With r2SCAN+rVV10, we obtain for the etch step *Zr + *OH + HCl(g) + H2O(g) → *Zr-Cl + H2O(g) + H2O(g) (HCl turning OH into H2O, with H2O as the proton's relay) on hydroxylated ZrO2(-111) (monoclinic) bearing 2.3 terminal OH/nm², 2.3 bridging OH/nm² and 2.3 H2O/nm² (computational cell spanning 1.33 nm² in the surface plane) a newly formed Zr–Cl bond distance in the product state of 2.60 Å.